Simulation summary

Within MACE-MPA-0 (machine-learned potential), a lead dopant on a scandium site ($\mathrm{Pb_{Sc}}$) (site 1 of 2) in Sc$_3$InO$_6$ [R$\bar{3}$] (1-in-12 replacement) is found to have a substitution energy of 7.39 eV.

A S_Te center (3-fold site) in RuFeTe₄ [P2/m] (1 out of 16) was studied in MACE-MPA-0 (machine-learned potential), where its substitution energy equals 0.38 eV.

A hydrogen dopant on an oxygen site ($\mathrm{H_{O}}$) (6-fold site) in Ba$_3$SrNb$_2$O$_9$ [P$\bar{3}$m1] (1-in-18 replacement) was studied in LAK (remark: doubtful: it includes the strain energy of another functional's geometry), where its substitution energy equals 5.01 eV.

Ge substituting for Al (5-fold site) in CaZn2Al2 [Cmme] (1 in 12) was studied in PBEsol, where its substitution energy equals -0.57 eV.

Within rev-vdW-DF2, a strontium dopant on a lanthanum site ($\mathrm{Sr_{La}}$) in La$_4$Rh [I4$_1$/amd] (1-in-24 replacement) (remark: doubtful: it includes the strain energy of another functional's geometry) is found to have a substitution energy of 0.40 eV.

Within MACE-MPA-0 (machine-learned potential), Ta substituting for Nb in NiNbP2 [P63/mmc] (1 in 8) is found to have a substitution energy of 0.32 eV.

A magnesium dopant on a sodium site ($\mathrm{Mg_{Na}}$) in NaC (disodium acetylide) [Immm] (1-in-16 replacement) was studied in AM05 (remark: doubtful: it includes the strain energy of another functional's geometry), where its substitution energy equals 1.05 eV.

Within LDA, Te-site Au (site 2 of 5) in rhombohedral Ga7Te10 [R32, No. 155] (on 1 of 20 sublattice sites) (remark: doubtful: it includes the strain energy of another functional's geometry) is found to have a substitution energy of 1.43 eV.

A tungsten dopant on a vanadium site ($\mathrm{W_{V}}$) in NbVP [P31m] (1-in-9 replacement) was studied in r2SCAN+rVV10, where its substitution energy equals 1.09 eV.

Within rVV10, a phosphorus dopant on a sulfur site ($\mathrm{P_{S}}$) in HfSn$_3$S$_2$Se$_6$ [P2/m] (1-in-4 replacement) is found to have a substitution energy of 1.87 eV.

Sn substituting for Si in Ti2CSi [P63/mmc] (1 in 8) was studied in HSE06 (remark: doubtful: it includes the strain energy of another functional's geometry), where its substitution energy equals 0.66 eV.

Within LDA, a tin dopant on an arsenic site ($\mathrm{Sn_{As}}$) (site 6 of 6) in InGa$_3$Al$_2$As$_6$ [P1] (1-in-12 replacement) (remark: doubtful: it includes the strain energy of another functional's geometry) is found to have a substitution energy of 2.01 eV.

Within MACE-MPA-0 (machine-learned potential), an oxygen dopant on a sulfur site ($\mathrm{O_{S}}$) in luzonite (Cu$_3$AsS$_4$) (1-in-16 replacement) is found to have a substitution energy of -0.79 eV.

Hf substituting for Zr in ZrGaAl2 [P4/mmm] (1 in 8) was studied in MS-B86bl, where its substitution energy equals 0.42 eV.

Within r2SCAN+SOC, Sc substituting for Ca (12-fold site) in Ca3Pd9B2Ge [P-3] (1 in 9) (remark: doubtful: it includes the strain energy of another functional's geometry) is found to have a substitution energy of -0.73 eV.

Within PBEsol, an arsenic dopant on a bismuth site ($\mathrm{As_{Bi}}$) in bismuth platinate pyrochlore (1-in-8 replacement) is found to have a substitution energy of 0.69 eV.